Calculated properties

When Ta3MoN4 (space group P2/m) is calculated with HSE06, the density of states within about 0.2 eV of the Fermi level is 0.294 states/eV per atom.

We ran HSE06 on a (110) slab of mercuric fluoride (HgF2) (space group Fm-3m) (film thickness 9.8 Å) and found that its electron affinity is 5.55 eV.

When a nanosheet of Hf2TiSe2Te4 (space group C2/m) (layer count 1) is calculated with HSE06+D3(BJ), the calculated band gap is 0.00 eV.

We ran r2SCAN on palladium on the ruthenium site (PdRu) in La2RuNi3Si4 (space group P-4m2) (1 out of 4) and found that its substitution energy is 0.09 eV.

When Ni3CuAl2 (space group P4/mmm) is calculated with PET-OMat-S (machine-learned potential), the elastic constant C11 is 169.2 GPa, the elastic constant C12 is 172.9 GPa, the elastic constant C13 is 141.2 GPa, the elastic constant C33 is 222.3 GPa and the elastic constant C44 is 110.8 GPa.

We ran HSEsol on a (100) slab of Pd5Au4Ag2 (space group P-1) (film thickness 9.5 Å) and found that its density of states within about 0.2 eV of the Fermi level is 0.280 states/eV per atom.

When P substituting for S in tolovkite (IrSbS) (space group P213) (1 in 8) is calculated with HSE06, the calculated widest gap near the Fermi level is 1.851 eV and the calculated gap between filled and empty levels is 0.000 eV.

We ran PBEsol on Sr2CuF8 (space group C2/m) and found that its onset of strong absorption (10 per μm) is 1.443 eV, its reflectance at 589 nm is 13.65 %, its refractive index at 589 nm is 1.481, its extinction coefficient at 589 nm is 0.840, its refractive index at 193 nm is 1.372 and its extinction coefficient at 193 nm is 0.000.

When iron on the nickel site (FeNi) in Ru2NiCuAl4 (space group Cm) (1 out of 4) is calculated with PBEsol, the substitution energy is 0.61 eV.

We ran vdW-DF on a (010) slab of V4Pd (space group Fmmm) (film thickness 4.2 Å) and found that its calculated band gap is 0.00 eV.

When lithium orthoniobate (Li3NbO4) (space group Pmn21) is calculated with PBEsol, the static dielectric constant is 6.8. When Li3NbO4 (phase not stated) is measured, the static permittivity is 15.8 (ceramic, at microwave frequency, sintered at 930 °C for 2 h).

We ran mBEEF on a (101) slab of SrNi4In2 (space group I4/mcm) (film thickness 8.3 Å) and found that its work function is 3.52 eV.

When a (100) slab of Ni4ZnAl (space group C2/m) (film thickness 7.6 Å) is calculated with PET-OMat-S (machine-learned potential), the surface energy is 1.98 J/m2.

When a neutral Al-on-La antisite in La3VAlS7 (space group P63) (24-atom cell) is calculated with r2SCAN (remark: not the ground state), the mean outward shift of the defect site's first shell of neighbours is -0.116 Å and the largest shift of a host atom is 0.516 Å.

We ran PBEsol on a (110) slab of ordered YTe0.5Se0.5 (space group P4mm) (film thickness 8.7 Å) and found that its mean distance to the nearest neighbour is 2.840 Å, its distance between the film's outermost nuclei is 6.617 Å and its shortest distance between two atoms is 2.664 Å.

When RuCo2Ni2Al5 (space group Amm2) is calculated with HSE06, the calculated band gap is 0.00 eV.